Computed values

Formula & Symmetry & Functional & Result \\
\hline
GaNi$_2$Sc & Fm$\bar{3}$m, cubic & r2SCAN & d$_{NN}$(Ni–Ga) 2.59 Å; d$_{NN}$(Sc–Ni) 2.59 Å \\
PbHfV2O8 & P-3m1 & r2SCAN & d$_{NN}$(V–O) 1.63 Å; d$_{NN}$(Hf–O) 2.06 Å; d$_{NN}$(Pb–O) 2.66 Å \\
Sc6FeRh5 & Immm & r2SCAN & d$_{NN}$(Sc–Fe) 2.73 Å; d$_{NN}$(Sc–Rh) 2.75 Å \\
RuTlCl$_6$ & R$\bar{3}$m, rhombohedral & r²SCAN+rVV10 & d$_{NN}$(Ru–Cl) 2.30 Å; d$_{NN}$(Tl–Cl) 3.31 Å \\
Ir$_2$FeCa$_2$ & Immm, orthorhombic & r2SCAN & d$_{NN}$(Fe–Ir) 2.50 Å; d$_{NN}$(Ca–Ir) 3.05 Å \\
ThK$_3$Cl$_7$ & Cm, monoclinic & r²SCAN+rVV10 & d$_{NN}$(Th–Cl) 2.75 Å; d$_{NN}$(K–Cl) 3.04 Å \\
Pt$_2$Co & Cm, monoclinic & r2SCAN & d$_{NN}$(Co–Pt) 2.55 Å \\
Ir$_2$Rh$_4$Ti$_7$B$_8$ & Pm, monoclinic & r2SCAN & closest B–B contact distance 1.78 Å; d$_{NN}$(Rh–B) 2.22 Å; d$_{NN}$(Ir–B) 2.23 Å; d$_{NN}$(Ti–B) 2.34 Å \\
LuCaIO$_6$ & P$\bar{3}$1c, trigonal & r2SCAN & d$_{NN}$(I–O) 1.88 Å; d$_{NN}$(Lu–O) 2.21 Å; d$_{NN}$(Ca–O) 2.41 Å \\
Tl$_3$S$_5$ & P$\bar{1}$, triclinic & r²SCAN+rVV10 & closest S–S contact distance 2.05 Å; d$_{NN}$(Tl–S) 3.01 Å \\
RhAgF$_5$ & C2/c, monoclinic & r2SCAN & d$_{NN}$(Rh–F) 1.91 Å; d$_{NN}$(Ag–F) 2.19 Å \\
RbNa$_2$Fe$_3$P$_4$O$_{14}$Cl & C2/c, monoclinic & r²SCAN+U & d$_{NN}$(P–O) 1.51 Å; d$_{NN}$(Fe–O) 1.96 Å; d$_{NN}$(Na–O) 2.33 Å; d$_{NN}$(Fe–Cl) 2.49 Å; d$_{NN}$(Rb–O) 3.14 Å \\
Pa$_2$CHTe$_2$ & Ibam, orthorhombic & r2SCAN & d$_{NN}$(Pa–C) 2.31 Å; d$_{NN}$(Pa–H) 2.48 Å; d$_{NN}$(Pa–Te) 3.16 Å \\
Au$_4$SiP$_8$ & I4$_1$/a, tetragonal & r2SCAN & closest P–P contact distance 2.18 Å; d$_{NN}$(Si–P) 2.27 Å; d$_{NN}$(Au–P) 2.37 Å \\
Mo2Ir5Pd & Amm2 & r2SCAN & closest Ir–Ir contact distance 2.69 Å; d$_{NN}$(Mo–Ir) 2.70 Å; d$_{NN}$(Mo–Pd) 2.71 Å \\
Tl2CdGeSe4 & I-42m & r²SCAN+rVV10 & d$_{NN}$(Ge–Se) 2.38 Å; d$_{NN}$(Cd–Se) 2.68 Å; d$_{NN}$(Tl–Se) 3.32 Å \\
LaScTe3 & Pnma & r²SCAN+rVV10 & d$_{NN}$(Sc–Te) 2.83 Å; d$_{NN}$(La–Te) 3.32 Å \\
La6GeS5 & C2/m & r²SCAN+rVV10 & d$_{NN}$(La–S) 2.96 Å; d$_{NN}$(La–Ge) 2.98 Å \\
LiLaP$_4$O$_{12}$ (lithium lanthanum polyphosphate) & C2/c, monoclinic & r2SCAN & d$_{NN}$(P–O) 1.49 Å; d$_{NN}$(Li–O) 1.94 Å; d$_{NN}$(La–O) 2.43 Å \\
Al$_2$O$_3$ (aluminum(III) oxide) & P1, triclinic & r2SCAN & d$_{NN}$(Al–O) 1.74 Å \\
Cs2KAgO2 & Pnnm & r²SCAN+rVV10 & d$_{NN}$(Ag–O) 2.03 Å; d$_{NN}$(K–O) 2.82 Å; d$_{NN}$(Cs–O) 2.83 Å \\
RuYH$_5$ & Immm, orthorhombic & r2SCAN & d$_{NN}$(Ru–H) 1.68 Å; d$_{NN}$(Y–H) 2.42 Å \\
SrBa$_2$ & P$\bar{3}$m1, trigonal & r2SCAN & closest Ba–Ba contact distance 4.31 Å; closest Sr–Sr contact distance 4.31 Å \\
Rb2MnU2Se6 & C2/m & r²SCAN+rVV10 & d$_{NN}$(Mn–Se) 2.77 Å; d$_{NN}$(U–Se) 2.83 Å; d$_{NN}$(Rb–Se) 3.42 Å \\
Ca3Mg2Al9 & Immm & r2SCAN & closest Al–Al contact distance 2.65 Å; d$_{NN}$(Mg–Al) 2.80 Å; d$_{NN}$(Ca–Al) 3.19 Å \\
Rb3Nd(BO3)2 & P-3m1 & r2SCAN & d$_{NN}$(B–O) 1.39 Å; d$_{NN}$(Nd–O) 2.38 Å; d$_{NN}$(Rb–O) 2.88 Å \\
ZrTiNb & Pm & r2SCAN & d$_{NN}$(Ti–Nb) 2.77 Å; closest Zr–Zr contact distance 2.91 Å \\
V$_2$NiS$_6$ & C2/m, monoclinic & r²SCAN+rVV10 & d$_{NN}$(Ni–S) 2.17 Å; d$_{NN}$(V–S) 2.35 Å \\
ThFePN & P4/nmm & r2SCAN & d$_{NN}$(Th–N) 2.32 Å; d$_{NN}$(Fe–P) 2.33 Å \\
CaBa$_{14}$Na$_{17}$N$_6$ & P$\bar{1}$, triclinic & r2SCAN & d$_{NN}$(Ba–N) 2.46 Å; d$_{NN}$(Ca–N) 2.54 Å; closest Na–Na contact distance 3.58 Å \\
CoCrSi$_2$ & P2$_1$, monoclinic & r2SCAN & d$_{NN}$(Co–Si) 2.25 Å; d$_{NN}$(Cr–Si) 2.33 Å \\
Zn$_3$PtNi$_2$Zr$_3$ & P$\bar{6}$2m, hexagonal & r2SCAN & d$_{NN}$(Ni–Zn) 2.55 Å; d$_{NN}$(Pt–Zn) 2.57 Å; d$_{NN}$(Zr–Ni) 2.73 Å \\